Computed values

* anti-CdI2-type Ti2O: GFN1-xTB (tight binding) DOS within ~0.4 eV of EF 2.721 states/eV per atom
* Rh (Fm-3m), Ni substituting for Rh, 1 in 27: DFT (PBEsol) DOS within ~0.4 eV of EF 1.416 states/eV per atom
* Co2Al5 (P63/mmc), Ru substituting for Al (next to 6 Al and 6 Co), 1 in 20: DFT (PBEsol) DOS within ~0.4 eV of EF 0.480 states/eV per atom
* SnNiRhLaSb (#129), neutral Rh antisite on the Sb site, 30 atoms per supercell: DFT (PBEsol) DOS within ~0.4 eV of EF 0.653 states/eV per atom
* Co2CrW (#123), substitutional Ta on the W site, 1/8 substitution: rev-vdW-DF2 DOS within ~0.4 eV of EF 0.935 states/eV per atom
* Y4C2Te (#11), neutral Te vacancy, 28 atoms per supercell: r2SCAN meta-GGA DOS within ~0.4 eV of EF 0.535 states/eV per atom
* GdPdCd (P31m), Ag substituting for Pd (next to 6 Cd and 3 Gd), 1 in 9: DFT (PBEsol) DOS within ~0.4 eV of EF 0.998 states/eV per atom, spin polarization around the Fermi energy -30.76 %, net magnetic moment of the simulation cell (spin only) 64.32 μB, highest spin moment of any atom 7.012 μB
* HoCr6Ge6 (P6/mmm), Si substituting for Ge (site 2 of 3), 5.56% Si: DFT (PBEsol) (remark: doubtful) DOS within ~0.4 eV of EF 1.065 states/eV per atom
* AgPd3La2P4 (#21): r2SCAN+SOC DOS within ~0.4 eV of EF 0.323 states/eV per atom
* CaLaPdCu (Amm2), Y substituting for La, 1 in 6: HSE12 DOS within ~0.4 eV of EF 0.507 states/eV per atom
* BiPd2Ba5 (#69), neutral Bi antisite on the Pd site, 32 atoms per supercell: BLYP DOS within ~0.4 eV of EF 0.724 states/eV per atom
* Cu3AsS4 (#215), substitutional Pd on the Cu site, 16.7% Pd substitution: vdW-DF3-opt2 DOS within ~0.4 eV of EF 0.435 states/eV per atom
* AlZnLa (#12), neutral Zn antisite on the Al site, 24 atoms per supercell: TM DOS within ~0.4 eV of EF 0.594 states/eV per atom
* SrAl3Si (I4mm), neutral Al vacancy (4-fold site), 45-atom cell: r2SCAN+SOC DOS within ~0.4 eV of EF 0.328 states/eV per atom
* Rh6FeNb (#123), substitutional Mn on the Fe site, 1/4 substitution: r2SCAN+rVV10 DOS within ~0.4 eV of EF 0.776 states/eV per atom, spin polarization around the Fermi energy 7.37 %, net magnetic moment of the simulation cell (spin only) 15.84 μB, highest spin moment of any atom 3.923 μB
* Al4Pt2MoNb (#25): HSE06 hybrid DFT DOS within ~0.4 eV of EF 0.463 states/eV per atom
* InFe4Ta (#216), neutral In antisite on the Ta site, 24 atoms per supercell: r2SCAN meta-GGA DOS within ~0.4 eV of EF 0.600 states/eV per atom, spin polarization around the Fermi energy -11.63 %, net magnetic moment of the simulation cell (spin only) 34 μB, highest spin moment of any atom 2.499 μB
* Heusler AlCo2Ta, substitutional Fe on the Al site, 1/8 substitution: r2SCAN+rVV10 DOS within ~0.4 eV of EF 0.219 states/eV per atom, spin polarization around the Fermi energy 90.34 %, net magnetic moment of the simulation cell (spin only) 21 μB, highest spin moment of any atom 3.274 μB
* Fe3Rh4Cu (P4/mmm), Mn substituting for Cu, 1 in 4: DFT (PBEsol) DOS within ~0.4 eV of EF 0.913 states/eV per atom, spin polarization around the Fermi energy -9.90 %, net magnetic moment of the simulation cell (spin only) 56.14 μB, highest spin moment of any atom 3.393 μB
* W3TaS7Te (#156): r2SCAN+SOC DOS within ~0.4 eV of EF 0.198 states/eV per atom
* In2Pd9La (#123), neutral Pd vacancy (site 1 of 4), 24 atoms per supercell: DFT (PBEsol) DOS within ~0.4 eV of EF 0.670 states/eV per atom
* Pt3Sn2S2Se8 (#156): HSE06+D3(BJ) DOS within ~0.4 eV of EF 0.092 states/eV per atom
* In2PdPtTi2 (#187), substitutional Ga on the In site (next to 3 Pd, 2 Pt and 6 Ti), 1/12 substitution: N12 DOS within ~0.4 eV of EF 0.804 states/eV per atom
* ordered Sc7Hf0.5Ti0.5 (#38), neutral Sc vacancy (site 7 of 7), 32 atoms per supercell: WC DOS within ~0.4 eV of EF 1.692 states/eV per atom
* BiPtHf6 (#200), substitutional Pd on the Pt site, 1/4 substitution: HSE06 hybrid DFT DOS within ~0.4 eV of EF 0.607 states/eV per atom
* MgNi3 (P-4m2), neutral Ni vacancy (12-fold site), 24-atom cell: r2SCAN meta-GGA DOS within ~0.4 eV of EF 1.142 states/eV per atom
* CoTiAs (#62), substitutional vanadium on the Ti site, 1/8 substitution: HSE06 hybrid DFT DOS within ~0.4 eV of EF 0.326 states/eV per atom, spin polarization around the Fermi energy -14.62 %, net magnetic moment of the simulation cell (spin only) 3.603 μB, highest spin moment of any atom 1.343 μB
* rock-salt CrN, substitutional Al on the Cr site, 25% Al substitution: HLE17 (remark: not the ground state) DOS within ~0.4 eV of EF 0.154 states/eV per atom, spin polarization around the Fermi energy 97.58 %, net magnetic moment of the simulation cell (spin only) 9 μB, highest spin moment of any atom 3.026 μB
* In2Y4O (#139): DFT-LDA DOS within ~0.4 eV of EF 0.601 states/eV per atom
* MnIrO4 (#109), neutral O interstitial, 24 atoms per supercell: DFT (PBEsol) DOS within ~0.4 eV of EF 0.402 states/eV per atom, net magnetic moment of the simulation cell (spin only) 0.094 μB, highest spin moment of any atom 2.222 μB
* InAlCoZr3Hf3 (#174): DFT-LDA DOS within ~0.4 eV of EF 1.041 states/eV per atom
* PoSe3 (#229), substitutional Ag on the Po site, 1/16 substitution: optPBE-vdW (remark: doubtful: the k-mesh, or the interpolation on it, may be too coarse) DOS within ~0.4 eV of EF 0.492 states/eV per atom